{"compound": "GaTlTe2", "space_group": "I4/mcm, #140", "method": "PBE+D3", "compressional wave velocity vp [km s⁻¹]": 2.62, "transverse sound velocity [km s⁻¹]": 1.51, "T_Debye [K]": 160, "measured": "Debye temperature 155 K (TlSe type)"}
{"compound": "tetragonal CsAuBr3 perovskite", "space_group": "I4/mmm", "method": "vdW-DF2", "lattice parameter a [angstrom]": 8.058, "length of lattice vector c [angstrom]": 11.740, "measured": "a = 7.759, c = 11.308 Å (tetragonal distorted perovskite, powder X-ray diffraction)"}
{"compound": "NdB6", "space_group": "Pm-3m, #221", "method": "HSE06+D3", "bulk elastic modulus [GPa]": 191, "measured": "bulk modulus 205 GPa (200 K, from elastic constants)"}
{"compound": "EuIrGe3", "space_group": "I4mm", "method": "PBE+D3", "spin moment at the Eu site [μ_B]": 6.68}